Simulation summary

Crystal & Space group & Method & Remark & Alloy formation enthalpy from the Pmma parent compounds Sc2AgZn and Sc2AgCd [meV atom⁻¹] \\
\hline
Sc4Ag2ZnCd & C2/m & DFT-LDA & doubtful: it includes the strain energy of another functional's geometry & 6.438 \\